DFT-r2SCAN gives InGeSi (space group P-3m1) a total magnetic moment per atom of 0.00 Bohr magnetons per atom.
DFT-r2SCAN predicts that Mn2SeS (space group Pmma) has a total magnetic moment per atom of 0.00 Bohr magnetons per atom.
r²SCAN+U gives NiFeO5P (space group Pnma) a total magnetic moment per atom of 0.00 Bohr magnetons per atom.
DFT-r2SCAN gives CaSO4 (space group P-3) a total magnetic moment per atom of 0.00 Bohr magnetons per atom.
DFT-r2SCAN gives CdV2O6 (space group Pbcn) a total magnetic moment per atom of 0.00 Bohr magnetons per atom.
DFT-r2SCAN predicts that FeMoSr (space group Imma) has a total magnetic moment per atom of 0.00 Bohr magnetons per atom.
DFT-r2SCAN predicts that SnNi3N (space group Pm-3m) has a total magnetic moment per atom of 0.00 Bohr magnetons per atom.
DFT-r2SCAN gives SrLa2O4 (space group I4/mmm) a total magnetic moment per atom of 0.00 Bohr magnetons per atom.